Simulation summary

Crystal, Method, Remark, "one-step enthalpic barrier at 298 K, measured from the isolated reactants [kJ mol⁻¹]"
the gas-phase reaction YMe3 + H2O → YMe2(OH) + CH4, ωB97M(2)//PBE0-D3(BJ), not checked against measurements; the reactants first form a complex; the barrier from the reactants' complex may be much higher, -96.1